Computed values

Within optB86b-vdW, a nanosheet of cadmium(II) bromide [R$\bar{3}$m] (2-layer) is found to have a VBM depth below vacuum of 7.36 eV. The (010) surface of PdAu4Al [Amm2] (6.0 Å film) was studied in PBEsol, where its avg. NN distance r$_{NN}$ equals 2.673 Å, its slab thickness between the outermost nuclei equals 4.275 Å and its minimum nearest-neighbour distance equals 2.591 Å. Zn substituting for Co in Co2In3 [P-3m1] (1 in 12) was studied in PBEsol (remark: doubtful), where its total spin moment per cell equals 2.191 μ_B. Within r²SCAN, the (001) surface of Ca4Rh2Zn3 [C2/m] (13.1 Å film) is found to have a surface energy of 0.58 J/m2. intermetallic CrCu$_8$ [I4/mmm] was studied in HSE06, where its DOS within ~0.2 eV of E$_F$ equals 0.223 states/eV per atom, its spin polarisation of the electronic states near the Fermi level equals -16.55 % and its maximum local spin moment equals 3.820 μ_B. Within PET-OMAD-S (machine-learned potential), CdGePAs [I2$_1$2$_1$2$_1$] is found to have an atomic volume of 23.5 Å3/atom. Pb-site Al (site 3 of 3) in ordered PbHf$_{0.75}$Ti$_{0.25}$O$_3$ [Pm] (site fraction 1/8) was studied in PET-OMat-S (machine-learned potential), where its substitution energy equals -0.85 eV. A (0001)-oriented surface of intermetallic Mg$_4$PdAu$_2$ [R$\bar{3}$m] (21.9 Å thin film) was studied in PET-OMAD-S (machine-learned potential), where its surface energy equals 0.80 J/m2. A neutral Rb vacancy defect in ordered RbMg$_{0.5}$Zn$_{0.5}$F$_3$ [P4/mmm] (30-atom host supercell, chemical potentials taken from the elemental phases) was studied in LDA (remark: doubtful: it includes the strain energy of another functional's geometry), where its formation energy E$_f$ equals 6.86 eV. Within r2SCAN+D3(BJ), a (101)-oriented surface of intermetallic Sc$_4$RuZn [P4/mmm] (12.4 Å thin film) is found to have an electron work function of 2.96 eV. Within MS0, Hg substituting for In in InGa2BAs4 [R3m] (1 in 4) (remark: doubtful: it includes the strain energy of another functional's geometry) is found to have a substitution energy of 0.48 eV. Sr-site Ba (6-fold site) in strontium ruthenium silver oxide (Sr$_2$RuAgO$_6$) [R3] (site fraction 1/8) was studied in r²SCAN, where its total spin moment per cell equals 4 μ_B and its maximum local spin moment equals 1.256 μ_B. calcium cobalt gallium germanide (Ca$_4$Co$_8$Ga$_{11}$Ge) [Imm2] was studied in mBEEF, where its DOS within ~0.4 eV of E$_F$ equals 0.582 states/eV per atom. A (010)-oriented surface of scandium molybdenum nitride (Sc$_5$MoN$_6$) [C2/m] (9.3 Å thin film) was studied in HSE12s, where its computed E$_g$ equals 0.00 eV. Within PBEsol, intermetallic Y$_5$Cu$_4$Al [P4/mmm] is found to have an elastic modulus C$_{33}$ of 111.9 GPa, an elastic modulus C$_{44}$ of 42.40 GPa, a Poisson's ratio (Voigt–Reuss–Hill average) of 0.286, a longitudinal wave speed c$_L$ in a polycrystal of 4.638 km/s, a transverse sound velocity v$_t$ of the polycrystalline aggregate of 2.539 km/s and an elastic Debye temperature θ$_D$ of 307.4 K. A (100)-oriented surface of scandium tin oxide (Sc$_2$SnO$_2$) [I4/mmm] (5.3 Å thin film) was studied in HSE06, where its computed E$_g$ equals 0.00 eV. Within r²SCAN, Al-site Ga (site 2 of 3) in ordered In$_{0.5}$Al$_{1.5}$BAs$_3$ [P1] (site fraction 1/6) is found to have a cell length a of 3.856 Å, a lattice constant b of 6.694 Å, a cell length c of 10.38 Å, a ⟨d⟩ from the doped site to its 4 NNs of 2.418 Å and a volume change per atom of -0.058 %. Within HSE06, palladium nickel selenide (Pd$_2$NiSe$_4$) [Imma] is found to have a DOS within ~0.4 eV of E$_F$ of 0.382 states/eV per atom. Within vdW-DF-cx, strontium copper silicide (SrCu$_3$Si$_2$) [P6$_3$/mmc] is found to have a DOS within ~0.4 eV of E$_F$ of 0.359 states/eV per atom. Within HISS, a (010)-oriented surface of Ge$_6$SiC [Cm] (3.8 Å thin film) (remark: doubtful: it includes the strain energy of another functional's geometry) is found to have a surface energy of 0.78 J/m2. strontium silver vanadium telluride (SrAgVTe$_3$) [P2$_1$/m] was studied in PBEsol+SOC, where its DOS within ~0.4 eV of E$_F$ equals 0.560 states/eV per atom, its maximum local spin moment equals 2.153 μ_B and its largest orbital moment magnitude on any atom equals 0.041 μ_B. Within HSE06, Mn$_2$PtNi$_5$La$_4$Si$_8$ [I$\bar{4}$2m] is found to have a total magnetic moment per atom of 0.39 μB per atom. Within HSE06, a (010)-oriented surface of OsCs$_2$O$_2$F$_4$ [C2/m] (9.5 Å thin film) is found to have a surface energy of 0.27 J/m2. Sr3Zn8Ga3 [P-1] was studied in r²SCAN, where its cell length a equals 4.470 Å, its lattice constant b equals 8.390 Å and its cell length c equals 8.497 Å. Within SevenNet-0 (machine-learned potential), intermetallic MgSc$_3$Fe$_2$ [P4/mmm] (remark: without LO-TO splitting) is found to have a highest Γ-point phonon frequency of 215 1/cm. Within rev-vdW-DF2, a sheet of Sb6SeTe8 [C2/m] (1 layer) is found to have a VBM depth below vacuum of 5.06 eV. BaAu2SiSe4 [I222] was studied in LDA, where its computed max. energy gap near E$_F$ equals 0.835 eV and its computed energy gap between occupied and unoccupied states equals 0.835 eV. Within HSE06, a neutral Ge vacancy defect in zirconium copper aluminum germanide (Zr$_3$CuAl$_3$Ge$_2$) [P$\bar{6}$2m] (27-atom host supercell, chemical potentials taken from the elemental phases) (remark: doubtful: it includes the strain energy of another functional's geometry) is found to have a formation energy E$_f$ of 3.13 eV. Neutral antisite Sn on the Se sublattice (next to 2 Ge and 1 Sn) in a sheet of Ge$_6$SnSe$_8$ (30-atom supercell) was studied in GAM, where its E$_{vac}$ − E$_{CBM}$ equals 4.28 eV. The (100) surface of VRuGa [I4mm] (10.5 Å film) was studied in HSE06, where its computed E$_g$ equals 0.00 eV. Zn-site Ag in intermetallic Ru$_2$ZnAl$_3$ [P4/mmm] (site fraction 1/4) was studied in PBEsol, where its substitution energy equals 0.15 eV. Within rev-vdW-DF2, intermetallic CrRu$_2$ [Pnma] is found to have a DOS within ~0.4 eV of E$_F$ of 0.904 states/eV per atom.